Simulation summary

Calculations on orthorhombic tritantalum pentanitride (ε = +3% along [001], all other strain components zero) with r2SCAN yield a mean distance to the closest neighbouring atom of 2.006 Å, a distance from nitrogen to the closest atom in its first coordination shell of 1.959 Å and a maximum distance from N to its first-shell neighbors of 2.291 Å.
With r2SCAN, we obtain for IrCo2TiSi5 (P3m1) ((0001) biaxial strain, ε∥ = +1%, ε⊥ = 0) a mean distance to the closest neighbouring atom of 2.345 Å, a distance from titanium to the closest atom in its first coordination shell of 2.405 Å and a maximum distance from Ti to its first-shell neighbors of 2.764 Å.
With r2SCAN, we obtain for wurtz-stannite GaCd2AgS4 (ε = -3.6% along [001], all other strain components zero) a mean distance to the closest neighbouring atom of 2.356 Å, a distance from silver to the closest atom in its first coordination shell of 2.530 Å and a maximum distance from Ag to its first-shell neighbors of 2.539 Å.
With r2SCAN, we obtain for fluorite-type In2Au (shear strain of +1.8% between the [001] and [110] directions) a mean distance to the closest neighbouring atom of 2.837 Å, a distance from indium to the closest atom in its first coordination shell of 2.837 Å and a maximum distance from In to its first-shell neighbors of 2.857 Å.
With r2SCAN, we obtain for AlZnY (P63/mmc) ((0001) biaxial strain, ε∥ = -3.6%, ε⊥ = 0) a mean distance to the closest neighbouring atom of 2.665 Å, a distance from aluminum to the closest atom in its first coordination shell of 2.463 Å and a maximum distance from Al to its first-shell neighbors of 2.463 Å.
Calculations on PbZrO3 (Amm2) (+1.5% shear strain between [100] and [010]) with HSE06 yield a mean distance to the closest neighbouring atom of 2.090 Å, a distance from lead to the closest atom in its first coordination shell of 2.331 Å and a maximum distance from Pb to its first-shell neighbors of 2.654 Å.
Calculations on Ga5Al2P5Sb2 (R3m) (on the lattice of Ga5Al2As5Sb2) with r2SCAN yield a mean distance to the closest neighbouring atom of 2.455 Å and an average nearest-neighbor distance at the 4-coordinate P site of 2.474 Å.
With PBEsol, we obtain for layered perovskite NiRb2F4 (uud state) a mean distance to the closest neighbouring atom of 2.243 Å.
Calculations on Hf8NiAu3 (P4/mmm) (on the lattice of Hf8NiCu3) with r2SCAN yield a mean distance to the closest neighbouring atom of 2.841 Å and an average nearest-neighbor distance at the 12-coordinate Au site of 2.977 Å.
Calculations on CoYSi2 (Cmcm) (in the unit cell of LaCoSi2) with r2SCAN yield a mean distance to the closest neighbouring atom of 2.485 Å and an average nearest-neighbor distance at the 15-coordinate Y site of 3.183 Å.
Calculations on AlVO3 (P63/mmc) (90° spin spiral) with PBEsol yield a mean distance to the closest neighbouring atom of 1.889 Å.
With r2SCAN, we obtain for Ti2Ca2O5 (P4/mmm) (in the unit cell of Sr2Ti2O5) a mean distance to the closest neighbouring atom of 2.127 Å and a mean radius of the first coordination shell around the calcium site of 2.745 Å.